Calculated properties

## hafnium nitride iodide (HfNI), free-standing 2D crystal, -1% equibiaxial in-plane strain
DFT-PBEsol results
strain-induced change in total energy: 3.469 meV per atom
average in-plane stress (tensile positive): -2.697 N/m

## PdF2-type magnesium fluoride, 5 GPa
DFT-PBEsol results
lattice parameter along the a axis: 4.873 Å
mass density: 3.576 g/cm³
mean nearest-neighbour distance: 1.991 Å
shortest Mg–X distance (X in the first shell): 1.991 Å
d_max from Mg to its first coordination shell: 1.991 Å
relative volume variation: -4.014 %
experiment: MgF2 (sellaite, P42/mnm) at ambient pressure: density = 3.148 g/cm³ (artificial material)